{"formula": "rhombohedral tantalum disulfide (TaS2)", "sg": "R-3m", "xc": "PBE+D3(BJ)", "lattice parameter along the a axis [Å]": 3.328, "lattice parameter c [Å]": 35.20, "lab value": "a = 3.34, c = 35.94 Å (delta)"}